compound & symmetry & case & method & remark & total magnetic moment per atom [μB per atom] & lab value \\
\hline
Ba₂DySbO₆ & Fm3̄m & - & r2SCAN+SOC & - & 0.50 & - \\
Li14Cu2O9 & P-3 & - & DFT (r2SCAN) & - & 0.08 & - \\
VNi₅P & P4/mmm & - & DFT (PBEsol) & - & 0.14 & - \\
Mn2B & I4/mcm & (100) surface, 7.5 Å film & DFT-LDA & doubtful & 0.43 & - \\
Co₅Si & P4/mmm & - & rVV10 & - & 1.02 & - \\
SrRuO3 & Imma & - & optB88-vdW & - & 0.32 & SrRuO3 (orthorhombic): saturation moment per atom = 0.28 μB (low temperature) \\
Hf₂Ir₂CoNiAlGa & I2₁2₁2₁ & - & DFT (r2SCAN) & - & 0.18 & - \\
trirutile Ta₂VO₆(100) surface & - & thickness t = 4.8 Å & DFT (r2SCAN) & not the ground state & 0.33 & - \\